Simulation summary

rev-vdW-DF2 gives AlCl3* on Al/Rh-terminated RhAl(110) precovered with 15.8 Al*/nm² (slab area 1.01 × 10⁻¹⁴ cm² per cell) (remark: the surface itself rearranges) a net adsorbate charge (Bader partitioning of the electron density) of -1.19 e, a work function change upon adsorption, ΔΦ of 0.57 eV and a wavenumber of the stiffest harmonic adsorbate mode of 494 cm^-1. rev-vdW-DF2 gives adsorbed CH$_3$CH(CH$_3$)NC(CH$_2$)NCH(CH$_2$)CH$_2$ on Ni–Si-terminated NiSi(010) (lattice constants ordered b < a < c) a net adsorbate charge (Bader partitioning of the electron density) of -2.21 e, a change in work function due to adsorption of one adsorbate per 1.73 nm² of -0.65 eV and a wavenumber of the stiffest harmonic adsorbate mode of 3150 cm^-1. rev-vdW-DF2 gives NO adsorbed on Mo(110) precovered with 1.7 C6H6 per nm² (1.75 nm² cell) a net adsorbate charge (Bader partitioning of the electron density) of -1.46 e, a work function change upon adsorption, ΔΦ of 0.08 eV and a wavenumber of the stiffest harmonic adsorbate mode of 663 cm^-1. rev-vdW-DF2 predicts that HCO adsorbed on Ru(0001) precovered with 2.0 CH2CHCHCH2 per nm² (1.02 nm² cell) (remark: an adsorbed state may be short-lived) has a net adsorbate charge (Bader partitioning of the electron density) of -0.67 e, a work function change upon adsorption, ΔΦ of 0.02 eV and a wavenumber of the stiffest harmonic adsorbate mode of 2847 cm^-1.